DFT results

compound & symmetry & theory & theoretical bandgap [eV] \\
\hline
LiZn8GaSe2S8 & P2/m & DFT-HSE06 & 2.56 \\
Li2CaMgAl2N4 & P21 & DD-r²SCANH & 5.22 \\
BaSc3Ru2Ge & I4/mmm & DFT-r2SCAN & 0.00 \\
CaCu2O4 & I41/a & DFT-HSE06 & 2.27 \\
D019 WIr3 & - & r²SCAN+rVV10 & 0.00 \\
MgHg10TcTe4S8 & P1 & r²SCAN+rVV10 & 0.00 \\
Cd2ZrSiN4 & Pc & DFT-HSE06 & 2.40 \\
PtRuP8F24 & R3m & HSE06+D3 & 2.29 \\